InAu2Bi (space group Pm); PBEsol (remark: without LO-TO splitting); top zone-centre optical mode: 121 cm⁻¹
tetragonal B2La2N2NiPt (space group #115); HSE06 (remark: without LO-TO splitting); top zone-centre optical mode: 1064 cm⁻¹